DFT results

r2SCAN+rVV10 predicts that tetragonal Nb3B2(110) grown on trigonal AlPO4(0001) has a minimum interfacial distance of 2.16 angstrom and an interface dipole barrier of 0.02 eV.